{"formula": "the gas-phase reaction HN(CH3)2 + Si(OCH3)(OSiH3)3 → Si(OH)(OSiH3)3 + N(CH3)3", "case": "second reactant: a molecular model of a methoxy group; surface modeled: silica", "xc": "ωB97X-D3(BJ)", "entropy change from separated reactants to the transition state on the singlet potential energy surface at 298 K and 1 bar [J/(mol K)]": -183.2, "zero-point energy of the singlet transition state relative to the separated reactants [kJ/mol]": 0.9}
{"formula": "O_i in amorphous InGaZnO4 with a low mass density of 4.75 g/cm³", "case": "charge -1, with O bonded to Ga at 1.90 Å, Zn at 2.02 Å, In at 2.19 Å", "xc": "r2SCAN", "remark": "a learned potential made the glass", "net atomic charge of that O from Bader analysis [e]": -1.01}
{"formula": "Ni2LuSi2", "sg": "I4/mmm", "case": "(101)-oriented single crystal, current direction [010], completely diffuse boundary scattering at the surfaces", "xc": "r²SCAN + a Boltzmann size-effect model", "remark": "not checked against measurements; its bulk resistivity comes from a calculation that missed its lab check", "resistivity of a 5 nm wide square wire at 295 K [micro-ohm cm]": 47.7, "resistivity of a 10 nm wide square wire at 295 K [micro-ohm cm]": 33.8, "resistivity of a 20 nm wide square wire at 295 K [micro-ohm cm]": 26.9}
{"formula": "one Mo atom filling a single Si vacancy in the top atomic layer of the Si-terminated (10-12) facet of NbSi2", "case": "Mo moves off-site on relaxation", "xc": "rev-vdW-DF2", "h_Mo above the clean-surface top atomic plane [Å]": 0.20, "Mo off-centering distance [Å]": 0.91, "Mo–Si nearest-neighbour distance [Å]": 2.44, "Mo–Nb nearest-neighbour distance [Å]": 2.49, "partial charge on Mo from Bader analysis [e]": -0.16, "maximal displacement magnitude among host atoms [Å]": 0.24}